Calculated properties

crystal	symmetry	case	theory	remark	result
F-bearing a-HfO2 + 6.7 HF(ads)/nm² in a rearranged geometry	-	in-plane supercell area: 1.20 nm2	HSE06//r²SCAN+rVV10	a rebuilt layer, which a real surface needn't reach; one patch of a glass that a learned potential made	vacuum potential energy step change from the unmodified surface, relative to the deep-slab potential -0.30 eV
rutile SnO2 with 2.3 substitutions per nm² (2 F for one O) on its originally clean (110) facet	-	in-plane supercell area: 1.29 nm2	rev-vdW-DF2//r²SCAN+rVV10	sensitive to the slab's thickness	vacuum potential energy step change from the unmodified surface, relative to the deep-slab potential 0.85 eV
nickel (Ni)	Fm-3m	sheared along [-1-12] on (111), cell otherwise free to relax	PBEsol	-	net magnetic moment of the 1-atom cell under a shear strain of 0% 0.62 μB; net magnetic moment of the 1-atom cell under a shear strain of 1.4% 0.62 μB; net magnetic moment of the 1-atom cell under a shear strain of 3.5% 0.62 μB; net magnetic moment of the 1-atom cell under a shear strain of 7% 0.62 μB; net magnetic moment of the 1-atom cell under a shear strain of 10.5% 0.62 μB; net magnetic moment of the 1-atom cell under a shear strain of 14% 0.62 μB
the aqueous conversion of [Y(C3H3O4)(H2O)7]²⁺ (square antiprismatic, singlet, ligand bound by 1 carboxyl O, protonated at carboxyl O) to [Y(C3H3O4)(H2O)8]²⁺ (tricapped trigonal prismatic, singlet, ligand bound by 1 carboxyl O, protonated at carboxyl O)	-	balanced by liquid water; ligand, in any protonation state: malonate	PBE0-D3(BJ)/SMD//B3LYP-D4 with no outer waters	not checked against measurements	ΔG°(25 °C) 25.9 kJ mol⁻¹
AlN (000-1) surface, H-covered	-	reaction AlCl3(g) + H* → AlCl2* + HCl(g) (exchange with a surface group; the molecule's Cl atom bonds to the surface group's H atom, and the rest of the molecule stays on the surface) at a surface N atom, H atop 3 of 4 outermost atoms, 1.00 nm² lateral cell	r²SCAN+rVV10	not checked against measurements	reaction energy with reactants and products at infinite separation -0.52 eV
gas-phase oxygen transfer Ir(EtCp)(CO) + N2O → IrO(EtCp)(CO) + N2	-	-	transition-state theory with Eckart tunneling on ωB97M-V//ωB97X-D3(BJ)	this method missed its lab check on rates; needs a change of spin, so may be far slower; another path, which needs no crossing of spins, may set the rate; overstated, as the saddle lies below the reactants; strong spin-orbit coupling is left out; a far lower saddle may exist	decadic logarithm of the fraction of reactive collisions for the singlet pathway in the infinite-pressure limit at 100 °C -3.0; decadic logarithm of the fraction of reactive collisions for the singlet pathway in the infinite-pressure limit at 200 °C -3.6; decadic logarithm of the fraction of reactive collisions for the singlet pathway in the infinite-pressure limit at 300 °C -4.0; decadic logarithm of the fraction of reactive collisions for the singlet pathway in the infinite-pressure limit at 400 °C -4.3
amorphous In-Zn-O with In:Zn = 1:2	-	Zn atom (bonded to 4 O; 3.52 Å from the defect) at interstitial H (charge -1; as H on metal; nearest metals Zn at 1.6 Å, In at 1.8 Å, Zn at 2.4 Å, Zn at 2.9 Å and Zn at 3.1 Å)	r2SCAN	not checked against measurements; a learned potential made the glass; usually not the lowest form at this charge; without the cell's charged background, about 0.2 eV higher per unit of positive charge; with the core hole its sign may differ	Zn 1s XPS binding energy shift (initial-state approximation) referenced to the mean of all Zn sites in the defect-free film 0.00 eV; initial-state Zn 1s core-level shift (CLS) from the same atom's binding energy in the pristine structure -0.12 eV
polar o-HfO2 with 3.12% of the cations replaced by Mg and 1.56% of the O sites left vacant as compensation	-	(001) epitaxial film, biaxial strain of +2%, alloy modelled by one Hf31MgO63 SQS, spatially uniform switching where the spacer layers turn polar and the polar layers turn into spacers	r²SCAN+rVV10	this method missed its lab check; the path passes a structure below both polar states; real films switch at far lower fields	intrinsic coercive field for forward switching, from the steepest slope of the energy path 35.1 MV/cm; ideal coercive field from the steepest point of the switching energy profile, backward 25.0 MV/cm
In2O3 in the amorphous state	-	O atom (bonded to 4 In at 2.20 to 2.34 Å), quenched sample no. 6, free of defects	r²SCAN with semicore states	such values missed their lab check; a learned potential made the glass	¹⁷O quadrupole coupling constant (C_Q) -1.04 MHz
silicon vacancy close to the Si(001)/Si3N4 interface	-	5.4 Å into the Si from interface 1, at a site bonded to 4 Si	TASK	one site in one model; the same calculation in HSE06 missed its lab check	effective Hubbard correlation energy U of the defect at charge +1 0.04 eV; effective Hubbard correlation energy U of the defect at charge 0 1.19 eV; effective Hubbard correlation energy U of the defect at charge -1 0.16 eV
16-formula-unit cell of α-PbO2-phase TiO2 containing 1 Sc and 1 V in place of Ti atoms	-	lowest in energy of the arrangements tried, cell shape and volume relaxed, space group P1	r²SCAN+rVV10	not checked against measurements; the α-PbO2-type cell's phonons weren't tested	length of the shortest cell axis 4.544 Å; median of the lattice constants a, b and c 4.895 Å; largest unit cell length 5.513 Å; V/f.u. 30.66 Å^3; max. displacement from ideal site 0.22 Å
amorphous InGaZnO4 of low density (5.53 g/cm³)	-	Zn atom (neighbours O at 1.94, 1.95, 2.02 and 2.06 Å; nearest metal Ga at 3.03 Å; 3.72 Å from the defect) at an O vacancy holding one H (charge 0; as H on metal; the missing O was bonded to 4 In; nearest metals In at 2.2 Å, In at 2.3 Å, In at 2.6 Å, In at 2.7 Å and Ga at 3.6 Å)	HSE06 on r²SCAN geometries	not checked against measurements; a learned potential made the glass; the isotropic part lacks core polarization; this form is never the stable one in HSE06	⁶⁷Zn isotropic hf coupling 11.3 MHz; zinc-67 principal hyperfine parameter A of smallest magnitude 10.4 MHz; intermediate-magnitude ⁶⁷Zn A-tensor principal component 10.7 MHz; ⁶⁷Zn hyperfine tensor eigenvalue of greatest magnitude 12.9 MHz
reaction ScCp3* → ScCp2* + (Cp)* on Al/Sc-terminated Al3Sc(111) precovered with 6.9 CH3 per nm²	-	periodic surface cell of 2.03 square nanometres	harmonic transition-state theory on optB88-vdW//rev-vdW-DF2	the same calculation in rev-vdW-DF2 missed its lab check on clean surfaces' barriers; the surface itself rearranges; the layer rearranges into a higher form than its reference, and a lower one may exist; only an estimate, as no saddle converged; may be too fast, as any rise to the separated fragments isn't counted	log10(k_f/s⁻¹) at 200 °C 4.2; log10(k_f/s⁻¹) at 300 °C 5.4; log10(k_f/s⁻¹) at 400 °C 6.3
gas-phase dissociation Nb(tBu)F4⁻ → NbF4⁻ + tBu	-	-	ωB97M-V//ωB97X-D3(BJ)	not checked against measurements	dissociation energy (T = 0 K) 2.03 eV
TaN	P-62m	Bi migration by the vacancy mechanism, on Ta's site, paired with a vacancy of Ta	RPBE on r²SCAN geometries	not checked against measurements; activation energies built on it missed their lab check	migration energy along [001] 4.62 eV; upper-bound activation energy for migration in three dimensions 5.61 eV; energy of the highest solute–vacancy exchange transition state above the lowest-energy solute–vacancy pair 0.57 eV
[Ti(C5H7O2)2(H2O)2]²⁺ in aqueous solution	-	octahedral, singlet, ligand bound by 4 carbonyl O; ligand, in any protonation state: acetylacetonate	B3LYP-D4/C-PCM with no outer waters	-	shortest bond length from Ti to the ligand's carbonyl O 1.861 Å; longest bond length from Ti to the ligand's carbonyl O 1.955 Å; r_min(Ti–O_water) 2.071 Å; longest Ti–O(aqua) distance 2.091 Å